1. La4ScY15 (#123): r2SCAN meta-GGA occupation n_5d per La atom 2.6, La 5d-band center vs. EF (occupied states) -1.07 eV, occupation n_4f per La atom 0.1, La 4f-band center vs. EF (occupied states) -0.62 eV, occupation n_4d per Y atom 2.0, Y 4d-band center vs. EF (occupied states) -0.95 eV
2. AsCoNb (#62): r2SCAN meta-GGA ⟨q_Bader⟩(Nb) 1.13 e, ⟨q_Bader⟩(Co) -0.15 e, ⟨q_Bader⟩(As) -0.98 e
3. Fe2Ni5Rh4 (#12): r2SCAN meta-GGA DOS at the Fermi level 0.83 per eV per atom
4. Cs2F6RbW (#225): HSE06 hybrid DFT computed bandgap 2.76 eV
5. UTiO5 (C2/c): r2SCAN shifted to the HSE06 gap with spin–orbit coupling refractive index in the long-wavelength limit 2.32, ε∞ 5.37, n at 589 nm 2.44, long-wavelength birefringence 0.083, birefringence value (Δn) at λ = 589 nm 0.149, V-number 14
6. NbTaTi2 (#63): r2SCAN meta-GGA stiffness matrix element C44 30.4 GPa, stiffness matrix element C55 58.5 GPa, stiffness matrix element C66 17.3 GPa
7. AlI6K2O18 (#148): r2SCAN meta-GGA Vzz(K) 0.93 ×10²¹ V/m², quadrupole asymmetry parameter for potassium 0.00, magnitude of the K quadrupole coupling constant 1.35 MHz, K NQR frequency ν_NQR (highest line) 0.677 MHz, Vzz(Al) -0.12 ×10²¹ V/m², quadrupole asymmetry parameter for aluminum 0.00
8. Pd3Pt3Ti2 (#194): r2SCAN meta-GGA computed bandgap 0.00 eV
9. Ba2GeMg4Si3 (#115): r2SCAN meta-GGA absorptive part of the interband relative permittivity at 0.5 eV 22, absorptive part of the interband relative permittivity at 0.75 eV 9.6, absorptive part of the interband relative permittivity at 1 eV 6.4, absorptive part of the interband relative permittivity at 1.25 eV 5.4, absorptive part of the interband relative permittivity at 1.5 eV 5.9, absorptive part of the interband relative permittivity at 2 eV 9.9
10. HgRbTe2Tl (#13): r2SCAN+rVV10 Vzz(Te) 46.3 ×10²¹ V/m², quadrupole asymmetry parameter for tellurium 0.37
11. Mg4Rh2SiSn (#187), 119Sn Mössbauer spectrum: r2SCAN meta-GGA δ(Sn) relative to CaSnO3 or SnO2 1.71 mm/s, ΔEQ(Sn) -2.39 mm/s, Vzz(Sn) 28.8 ×10²¹ V/m², quadrupole asymmetry parameter for tin 0.00
12. CrNi2Se6 (#12): r2SCAN+rVV10 volume dependence of the magnetic moment, ∂ln m/∂ln V 0.44, bulk modulus 41.3 GPa
13. In2La4O (#139): r2SCAN meta-GGA CIELAB lightness 75, a* coordinate in CIELAB color space 3, b* value 2, C* 3
14. manganese titanate (#63): HSE06 hybrid DFT computed bandgap 3.14 eV
15. AcCoF6 (#12): r2SCAN+U magnetization M 0.00 μB per atom
16. Au4Ba2Ga3Sb (#115): r2SCAN meta-GGA density 9.69 g/cm3
17. Sb16Se3 (R-3m): r2SCAN+rVV10 E_f -0.06 eV atom⁻¹
18. Ba2Tb2Cu2Ti2O11 (P4/mmm): r2SCAN meta-GGA (remark: 4f levels left out; 4f moments left out) pressure derivative of the band gap 7.2 meV/GPa, computed dE_g/d ln V -0.99 eV, volume dependence of the magnetic moment, ∂ln m/∂ln V 0.10, bulk modulus 138 GPa
19. GaNi2Y2 (#15): r2SCAN meta-GGA ratio of absorption cross-section to particle volume for a small sphere suspended in water at wavelengths of 400 to 700 nm 19 μm²/μm³, ratio of absorption cross-section to particle volume for a small sphere suspended in water at wavelengths of 700 to 1350 nm 5.0 μm²/μm³
20. LaScY3 (#15): r2SCAN meta-GGA volume 32.6 Å^3/atom
21. Hf5PdRu4 (#123), 99Ru Mössbauer spectrum: r2SCAN meta-GGA average isomer shift relative to Ru metal -0.06 mm/s
22. C2H12Br4HgN6 (#15): r2SCAN+rVV10 shifted to the HSE06 gap principal refractive index at 589 nm (50° from a) 1.78, refractive index along the b axis at 589 nm 1.84, n (λ = 589 nm, E at 27° to c) 1.85
23. GeSb2Sn (#166): r2SCAN+rVV10 N(EF) with SOC 0.43 per eV per atom
24. SnRuSe (P21/c): r2SCAN meta-GGA ratio of absorption cross-section to particle volume for a small sphere suspended in water at wavelengths of 400 to 700 nm 9.7 μm²/μm³, ratio of absorption cross-section to particle volume for a small sphere suspended in water at wavelengths of 700 to 1350 nm 6.9 μm²/μm³